- beta-SiC, B_C-B_C associate, 3C polytype, charge +1, spin 1/2, about Cs symmetry, nucleus: Si with 2 C at 1.83 to 1.84 Å and 2 B at 1.98 Å, 1.98 Å from the atom with the most spin: PBEsol on HSE06 geometries (remark: probably depends on the cell's size) net spin on the atom (in its Voronoi cell) 0.011 electrons
- ferroelectric orthorhombic HfO₂, La_Hf-Si_Hf associate, charge 0, spin 1/2, about C1 symmetry, nucleus: Hf with 7 O at 2.06 to 2.20 Å, 2.14 Å from the atom with the most spin: DD-PBE0 on HSE06 geometries (remark: a lower, rearranged state exists; the electron may be partly the host's own) net spin on the atom (in its Voronoi cell) -0.008 electrons